amorphous indium gallium zinc oxide with an atomic ratio of In:Ga:Zn = 4:1:1, In atom (bonded to 5 O at 2.03 to 2.54 Å), sample 5, generated by quenching, no defect introduced
functional: HSE06 on r2SCAN geometries
remark: such values missed their lab check, which had only other elements; a learned potential made the glass
quadrupole coupling C_Q of ¹¹⁵In: -333 MHz

amorphous indium gallium zinc oxide with an atomic ratio of In:Ga:Zn = 3:2:1, In atom (bonded to 5 O; 2.65 Å from the defect) at interstitial H (charge -1; as a hydroxyl; nearest metals Ga at 2.3 Å, In at 2.5 Å, Ga at 2.5 Å, In at 2.6 Å and In at 2.9 Å)
functional: LAK on r2SCAN geometries
remark: such values missed their lab check, which had only other elements; a learned potential made the glass; metals trap two of the electrons, and in HSE06 such forms are almost never as stable as charge +1; includes a lasting rearrangement of the glass
quadrupole coupling C_Q of ¹¹⁵In: 159 MHz

amorphous indium gallium oxide with an atomic In:Ga ratio of 3:1, In atom (bonded to 6 O at 2.07 to 2.49 Å), sample 8, generated by quenching, no defect introduced
functional: HSE06 on r2SCAN geometries
remark: such values missed their lab check, which had only other elements; a learned potential made the glass; the sign means little, as η is near 1
quadrupole coupling C_Q of ¹¹⁵In: -239 MHz

amorphous In-Zn oxide (In:Zn = 5:1), In atom (bonded to 5 O; 3.68 Å from the defect) at interstitial H (charge +1; as a hydroxyl; nearest metals Zn at 2.4 Å, In at 2.6 Å, In at 2.7 Å, In at 2.8 Å and Zn at 2.8 Å)
functional: r2SCAN
remark: such values missed their lab check, which had only other elements; a learned potential made the glass
quadrupole coupling C_Q of ¹¹⁵In: 214 MHz
field-gradient asymmetry η: 0.87

amorphous In2O3, In atom (bonded to 5 O; to 4 O without the defect; 2.59 Å from the defect) at interstitial H (charge -1; as a hydroxyl; nearest metals In at 2.3 Å, In at 2.6 Å, In at 2.7 Å, In at 2.9 Å and In at 3.0 Å)
functional: r2SCAN
remark: such values missed their lab check, which had only other elements; a learned potential made the glass; metals trap two of the electrons, and in HSE06 such forms are almost never as stable as charge +1; includes a lasting rearrangement of the glass
quadrupole coupling C_Q of ¹¹⁵In: -175 MHz
field-gradient asymmetry η: 0.63

amorphous indium zinc oxide with an atomic In:Zn ratio of 2:1, In atom (bonded to 5 O; 3.88 Å from the defect) at an O vacancy holding one H (charge +1; as H on metal; the missing O was bonded to 1 In and 2 Zn; nearest metals Zn at 1.9 Å, In at 1.9 Å, Zn at 2.4 Å, In at 3.4 Å and In at 3.5 Å)
functional: r2SCAN
remark: such values missed their lab check, which had only other elements; a learned potential made the glass
quadrupole coupling C_Q of ¹¹⁵In: -203 MHz
field-gradient asymmetry η: 0.58

amorphous In-Ga oxide (In:Ga = 2:1), In atom (bonded to 6 O; 3.74 Å from the defect) at an O vacancy (charge +2; the missing O was bonded to 4 In; nearest metals In at 2.1 Å, In at 2.2 Å, In at 2.4 Å, In at 2.7 Å and In at 3.2 Å)
functional: LAK on r2SCAN geometries
remark: such values missed their lab check, which had only other elements; a learned potential made the glass
quadrupole coupling C_Q of ¹¹⁵In: 277 MHz

amorphous In-Ga oxide (In:Ga = 1:2), In atom (bonded to 5 O; 3.12 Å from the defect) at an O vacancy holding one H (charge +1; as H on metal; the missing O was bonded to 2 In and 1 Ga; nearest metals Ga at 1.9 Å, In at 2.7 Å, Ga at 3.0 Å, Ga at 3.2 Å and In at 3.2 Å)
functional: r2SCAN
remark: such values missed their lab check, which had only other elements; a learned potential made the glass
quadrupole coupling C_Q of ¹¹⁵In: 199 MHz
field-gradient asymmetry η: 0.73

amorphous indium zinc oxide with an atomic In:Zn ratio of 1:2, In atom (bonded to 6 O; 3.61 Å from the defect) at an O vacancy holding one H (charge -1; as H on metal; the missing O was bonded to 4 Zn; nearest metals Zn at 1.7 Å, Zn at 1.7 Å, Zn at 1.9 Å, Zn at 2.3 Å and Zn at 3.2 Å)
functional: LAK on r2SCAN geometries
remark: such values missed their lab check, which had only other elements; a learned potential made the glass; it may ionize in a larger cell; metals trap two of the electrons, and in HSE06 such forms are almost never as stable as charge +1
quadrupole coupling C_Q of ¹¹⁵In: -147 MHz

amorphous In-Ga-Zn oxide (In:Ga:Zn = 10:1:1), In atom (bonded to 6 O at 2.10 to 2.33 Å), defect-free, quenched sample 5
functional: HSE06 on r2SCAN geometries
remark: such values missed their lab check, which had only other elements; a learned potential made the glass
quadrupole coupling C_Q of ¹¹⁵In: -105 MHz

amorphous indium gallium oxide with an atomic In:Ga ratio of 1:1, In atom (bonded to 5 O; 3.91 Å from the defect) at interstitial H (charge +1; as a hydroxyl; nearest metals Ga at 2.3 Å, Ga at 2.4 Å, Ga at 2.7 Å, Ga at 2.8 Å and In at 2.9 Å)
functional: HSE06 on r2SCAN geometries
remark: such values missed their lab check, which had only other elements; a learned potential made the glass
quadrupole coupling C_Q of ¹¹⁵In: 140 MHz

amorphous In-Ga-Zn oxide (In:Ga:Zn = 2:3:1), In atom (bonded to 5 O; to 6 O without the defect; 1.97 Å from the defect) at an O vacancy (charge +2; the missing O was bonded to 1 In and 2 Ga; nearest metals In at 2.0 Å, Ga at 2.3 Å, Ga at 2.5 Å, Ga at 3.5 Å and Ga at 3.7 Å)
functional: LAK on r2SCAN geometries
remark: such values missed their lab check, which had only other elements; a learned potential made the glass; includes a lasting rearrangement of the glass
quadrupole coupling C_Q of ¹¹⁵In: 160 MHz

amorphous InGaZnO4, In atom (with a share of the trapped electrons; neighbours O at 2.09, 2.15, 2.19 and 2.45 Å; nearest metal Zn at 2.65 Å; 1.82 Å from the defect) at an O vacancy holding one H (charge -1; as H on metal; the missing O was bonded to 2 In, 1 Ga and 1 Zn; nearest metals In at 1.8 Å, Zn at 1.9 Å, Ga at 2.3 Å, In at 2.6 Å and Zn at 3.0 Å)
functional: HSE06 on r2SCAN geometries
remark: such values missed their lab check, which had only other elements; a learned potential made the glass; it may ionize in a larger cell; metals trap two of the electrons, and in HSE06 such forms are almost never as stable as charge +1
quadrupole coupling C_Q of ¹¹⁵In: -328 MHz
field-gradient asymmetry η: 0.28

amorphous indium gallium zinc oxide with an atomic ratio of In:Ga:Zn = 1:1:4, In atom (bonded to 4 O; 3.53 Å from the defect) at an O vacancy holding one H (charge +1; as H on metal; the missing O was bonded to 1 In, 1 Ga and 2 Zn; nearest metals Ga at 1.8 Å, Zn at 2.0 Å, In at 2.5 Å, Zn at 2.6 Å and Ga at 3.2 Å)
functional: r2SCAN
remark: such values missed their lab check, which had only other elements; a learned potential made the glass; the sign means little, as η is near 1
quadrupole coupling C_Q of ¹¹⁵In: -193 MHz
field-gradient asymmetry η: 0.90

amorphous indium gallium zinc oxide with an atomic ratio of In:Ga:Zn = 1:1:2, In atom (bonded to 5 O; to 6 O without the defect; 3.21 Å from the defect) at interstitial H (charge +1; as a hydroxyl; nearest metals Zn at 2.4 Å, Zn at 2.4 Å, Zn at 2.5 Å, In at 2.7 Å and Zn at 2.8 Å)
functional: r2SCAN
remark: such values missed their lab check, which had only other elements; a learned potential made the glass; includes a lasting rearrangement of the glass
quadrupole coupling C_Q of ¹¹⁵In: 132 MHz
field-gradient asymmetry η: 0.13

amorphous indium gallium zinc oxide with an atomic ratio of In:Ga:Zn = 3:1:1, In atom (bonded to 5 O at 2.07 to 2.32 Å), sample 8, generated by quenching, no defect introduced
functional: HSE06 on r2SCAN geometries
remark: such values missed their lab check, which had only other elements; a learned potential made the glass
quadrupole coupling C_Q of ¹¹⁵In: 229 MHz